With HSE06@PBE, we obtain for a sheet of 1T-SnSe2 in P-3m1 (2 layers) an ionisation energy of 6.38 eV.
With PBE0@PBE, we obtain for the (010) surface of SiO2 in Pna21 (17.8 Å film) a computed bandgap energy of 6.44 eV. In experiments on bulk SiO2 (hexagonal, P3121), the band gap is 8.9 eV (direct).
Calculations on Al2B2PN3 in Fmm2 with DFT (PBEsol) yield a density of 3.152 g/cm³, an average nearest-neighbor distance of 1.744 Å, a unit cell dimension a of 5.960 Å, a length of lattice vector b of 5.988 Å, a lattice parameter c of 8.772 Å and an average distance from N to its 4 nearest neighbors of 1.802 Å.
Calculations on Fe3Ni5 in P2/m with LDA (VWN) yield a magnetization M of 1.28 μ_B/atom.
Calculations on WRuO4 in Cmmm with r2SCAN meta-GGA yield a formation energy of -1.69 eV/atom.
Calculations on a Sc2InN3(10-10) slab in P-3m1 (d_slab = 11.3 Å) with HSE06 hybrid DFT yield a conduction band minimum below the vacuum level of 3.29 eV.
With r²SCAN+rVV10, we obtain for the (110) surface of MnRh in Pm-3m (12.7 Å film) (remark: doubtful: it includes the strain energy of another functional's geometry) a specific surface energy of 2.37 J m⁻².
Calculations on the (11-20) surface of Ga2CS in R3m (3.5 Å film) with HSE06@PBE yield an ionisation energy of 5.97 eV.
With PET-OMat-S (machine-learned potential), we obtain for a neutral native As interstitial (As_i) in In3P2As in Pmm2 (24-atom simulation cell, with respect to the elemental phases) a formation energy E_f of 2.63 eV.
Calculations on AlInGa2O6 in R3 with DFT (PBE) (remark: doubtful) yield an orientationally averaged effective hole mass (harmonic average) of 1.666 m0.
With HSE06@PBE, we obtain for a wurtzite aluminum phosphide(10-10) slab (d_slab = 6.7 Å) a conduction band minimum below the vacuum level of 3.65 eV.
Calculations on substitutional Ge on the As site (Ge_As) in Zr2AlAsTe2 in P-4m2 (with 12.5% germanium) with PBE+D3(BJ) yield a unit cell dimension a of 3.828 Å, a lattice parameter c of 8.645 Å, a mean distance between the dopant and its 8 nearest neighbours of 2.784 Å and a per-atom volume change ΔV/V0 of 0.010 %.